First-principles data

Task: estimate the DFT-r2SCAN result for an O atom (bonded to 3 In and 1 Zn; 3.27 Å from the defect) at interstitial H (charge +1; as a hydroxyl; nearest metals In at 2.6 Å, In at 2.7 Å, In at 2.7 Å, Zn at 2.7 Å and Zn at 3.6 Å) in a-InGaZnO4 at a low density of 5.24 g/cm³ (remark: not checked against measurements; a learned potential made the glass; without the cell's charged background, about 0.2 eV higher per unit of positive charge; with the core hole its sign may differ).
Answer: initial-state O 1s core-level shift (CLS) from the mean O binding energy in the defect-free film 0.42 eV and initial-state contribution to the O 1s binding energy shift, referenced to the same atom with no defect present 0.35 eV

Task: estimate the DFT-r2SCAN result for an O atom (bonded to 2 In and 2 Zn; 3.95 Å from the defect) at an O vacancy holding one H (charge +1; as H on metal; the missing O was bonded to 2 In and 2 Zn; nearest metals In at 2.1 Å, Zn at 2.2 Å, Zn at 2.6 Å, In at 2.6 Å and Zn at 3.3 Å) in amorphous indium-zinc oxide (2:1 In:Zn) (remark: not checked against measurements; a learned potential made the glass; without the cell's charged background, about 0.2 eV higher per unit of positive charge; with the core hole its sign may differ).
Answer: initial-state O 1s core-level shift (CLS) from the mean O binding energy in the defect-free film 0.46 eV and initial-state contribution to the O 1s binding energy shift, referenced to the same atom with no defect present 0.21 eV

Task: estimate the DFT-r2SCAN result for an O atom (bonded to 3 In and 1 Ga; to 2 In and 1 Ga without the defect; 2.64 Å from the defect) at an O vacancy (charge 0; the missing O was bonded to 1 In, 1 Ga and 2 Zn; nearest metals Zn at 1.7 Å, In at 1.7 Å, Ga at 2.0 Å, Zn at 2.4 Å and Zn at 3.5 Å) in amorphous mixed oxide of indium, gallium and zinc in the atomic proportions 2:1:3 (remark: not checked against measurements; a learned potential made the glass; it may ionize in a larger cell; includes a lasting rearrangement of the glass; with the core hole its sign may differ).
Answer: initial-state O 1s core-level shift (CLS) from the mean O binding energy in the defect-free film 0.70 eV and initial-state contribution to the O 1s binding energy shift, referenced to the same atom with no defect present 0.47 eV

Task: estimate the DFT-r2SCAN result for an O atom (bonded to 3 Ga; 3.85 Å from the defect) at interstitial H (charge -1; as H on metal; nearest metals Ga at 1.6 Å, Ga at 2.2 Å, Ga at 3.0 Å, Zn at 3.1 Å and Zn at 3.3 Å) in amorphous gallium-zinc oxide (1:1 Ga:Zn) (remark: not checked against measurements; a learned potential made the glass; usually not the lowest form at this charge; without the cell's charged background, about 0.2 eV higher per unit of positive charge; with the core hole its sign may differ).
Answer: initial-state O 1s core-level shift (CLS) from the mean O binding energy in the defect-free film -0.11 eV and initial-state contribution to the O 1s binding energy shift, referenced to the same atom with no defect present -0.05 eV

Task: estimate the DFT-r2SCAN result for an O atom (bonded to 1 In and 3 Zn; 3.23 Å from the defect) at interstitial H (charge +1; as a hydroxyl; nearest metals Zn at 2.2 Å, Zn at 2.3 Å, Zn at 2.4 Å, In at 2.8 Å and In at 2.9 Å) in amorphous In-Ga-Zn oxide (In:Ga:Zn = 5:1:6) (remark: not checked against measurements; a learned potential made the glass; without the cell's charged background, about 0.2 eV higher per unit of positive charge; with the core hole its sign may differ).
Answer: initial-state O 1s core-level shift (CLS) from the mean O binding energy in the defect-free film 0.25 eV and initial-state contribution to the O 1s binding energy shift, referenced to the same atom with no defect present 0.17 eV

Q: What does DFT-r2SCAN give for an O atom (bonded to 2 In and 1 Ga; 3.12 Å from the defect) at an O vacancy holding one H (charge -1; as H on metal; the missing O was bonded to 3 In; nearest metals In at 1.5 Å, In at 2.2 Å, Ga at 2.5 Å, In at 2.7 Å and In at 3.5 Å) in amorphous In-Ga-Zn oxide (In:Ga:Zn = 3:1:2) (remark: not checked against measurements; a learned potential made the glass; it may ionize in a larger cell; metals trap two of the electrons, and in HSE06 such forms are almost never as stable as charge +1; includes a lasting rearrangement of the glass; without the cell's charged background, about 0.2 eV higher per unit of positive charge; with the core hole its sign may differ)?
A: The initial-state O 1s core-level shift (CLS) from the mean O binding energy in the defect-free film is 0.48 eV and the initial-state contribution to the O 1s binding energy shift, referenced to the same atom with no defect present is 0.05 eV.

Q: What does DFT-r2SCAN give for an O atom (bonded to 3 Ga; 3.22 Å from the defect) at interstitial H (charge -1; as H on metal; nearest metals Ga at 1.6 Å, Ga at 2.4 Å, Ga at 2.6 Å, Ga at 2.9 Å and Ga at 2.9 Å) in a-Ga2O3 (remark: not checked against measurements; a learned potential made the glass; the structure isn't a minimum in HSE06; usually not the lowest form at this charge; without the cell's charged background, about 0.2 eV higher per unit of positive charge; with the core hole its sign may differ)?
A: The initial-state O 1s core-level shift (CLS) from the mean O binding energy in the defect-free film is -0.18 eV and the initial-state contribution to the O 1s binding energy shift, referenced to the same atom with no defect present is -0.01 eV.

Q: What does DFT-r2SCAN give for an O atom (bonded to 2 In, 1 Ga and 1 Zn; 3.37 Å from the defect) at an O vacancy holding two H (charge +2; as one H on metal and a hydroxyl; the missing O was bonded to 2 In and 2 Zn; nearest metals Zn at 1.8 Å, In at 2.1 Å, In at 2.4 Å, Zn at 3.0 Å and Ga at 3.4 Å) in amorphous In-Ga-Zn oxide (In:Ga:Zn = 1:1:2) (remark: not checked against measurements; a learned potential made the glass; without the cell's charged background, about 0.2 eV higher per unit of positive charge; with the core hole its sign may differ)?
A: The initial-state O 1s core-level shift (CLS) from the mean O binding energy in the defect-free film is 0.95 eV and the initial-state contribution to the O 1s binding energy shift, referenced to the same atom with no defect present is 0.11 eV.